Simulation summary

With PBEsol, we obtain for Ru2 Y2 Zn1 (Immm) ([010]–[100] shear strain: +3.6%) (remark: without LO-TO splitting) a top optical phonon of 224 cm-1.

With r2SCAN, we obtain for Ga3AlPAs3 (Pmm2) (+1.5% biaxial strain in the (001) plane) (remark: without LO-TO splitting) a top optical phonon of 409 cm-1.